Simulation summary

Calculations on Cs₂Cu₃InS₄ (space group No. 21) with r2SCAN+rVV10 yield a volumetric mass density of 5.13 g/cm³ and a cohesive energy of 3.69 eV/atom. Calculations on ScGe₂F₇ (space group No. 71) with r2SCAN+D4 yield a volumetric mass density of 3.43 g/cm³ and a formation energy with respect to competing phases of 65 meV per atom. With r2SCAN+rVV10, we obtain for NaInBr₂ (space group No. 166) a volumetric mass density of 4.09 g/cm³, a formation energy with respect to competing phases of 51 meV per atom and a cohesive energy of 2.91 eV/atom. With DFT-r2SCAN, we obtain for LiNbTeS (space group No. 160) a volumetric mass density of 5.59 g/cm³, a formation energy with respect to competing phases of 70 meV per atom and a cohesive energy of 4.39 eV/atom. With r2SCAN+rVV10, we obtain for ilmenite cadmium metatitanate (space group No. 148) a volumetric mass density of 5.91 g/cm³, a formation energy with respect to competing phases of -31 meV per atom and a cohesive energy of 5.56 eV/atom. When CdTiO3 (R-3) is measured, the density is 5.8 g/cm³ (ilmenite). With DFT-r2SCAN, we obtain for YAgS₂ (space group No. 109) a volumetric mass density of 4.93 g/cm³, a formation energy with respect to competing phases of 21 meV per atom and a cohesive energy of 4.77 eV/atom. Calculations on RbCrSCl (space group P4/nmm) with r2SCAN+rVV10 yield a volumetric mass density of 3.33 g/cm³, a formation energy with respect to competing phases of 76 meV per atom and a cohesive energy of 3.76 eV/atom. With DFT-PBEsol, we obtain for Mg₂PtAl (space group No. 216) a volumetric mass density of 7.02 g/cm³ and a DOS at E_F of 0.26 per eV per atom. With r2SCAN+rVV10, we obtain for Ca2PtAuAs2 (space group P-6m2) a volumetric mass density of 7.94 g/cm³, a formation energy with respect to competing phases of 16 meV per atom, a cohesive energy of 4.46 eV/atom and a DOS at E_F of 0.30 per eV per atom. Calculations on VMn₂B₄ (space group No. 71) with DFT-r2SCAN yield a volumetric mass density of 5.94 g/cm³, a formation energy with respect to competing phases of -13 meV per atom, a cohesive energy of 5.76 eV/atom and a DOS at E_F of 0.25 per eV per atom. Calculations on BaRhIn2 (space group Cmcm) with DFT-r2SCAN yield a volumetric mass density of 7.45 g/cm³, a formation energy with respect to competing phases of -13 meV per atom, a cohesive energy of 3.66 eV/atom and a DOS at E_F of 0.45 per eV per atom. With vdW-DF3-opt2, we obtain for PbBiAsTe (space group Pmm2) a volumetric mass density of 8.10 g/cm³ and a DOS at E_F of 0.036 per eV per atom. With DFT-r2SCAN, we obtain for LaPtSi3 (space group I4mm) a volumetric mass density of 7.56 g/cm³, a formation energy with respect to competing phases of -1 meV per atom, a cohesive energy of 5.61 eV/atom and a DOS at E_F of 0.25 per eV per atom. Calculations on K₂CoCuH₆ (space group No. 139) with DFT-r2SCAN yield a volumetric mass density of 3.12 g/cm³, a formation energy with respect to competing phases of 135 meV per atom and a cohesive energy of 2.52 eV/atom. With r2SCAN+rVV10, we obtain for Ag₂HgSI₂ (space group No. 36) a volumetric mass density of 6.34 g/cm³, a formation energy with respect to competing phases of 5 meV per atom and a cohesive energy of 2.44 eV/atom. As measured, Ag2HgSI2 (orthorhombic) has a density of 6.35 g/cm³ (X-ray density). Calculations on Cs₂AgHgBr₆ (space group No. 139) with r2SCAN+rVV10 yield a volumetric mass density of 5.31 g/cm³, a formation energy with respect to competing phases of 12 meV per atom, a cohesive energy of 2.57 eV/atom and a DOS at E_F of 0.31 per eV per atom.